DFT results

Within r²SCAN, tetragonal Mo₅B₃ [No. 140] is found to have a Mo RMS displacement per axis at 0 K of 0.031 angstrom and a B RMS displacement per axis at 0 K of 0.057 angstrom.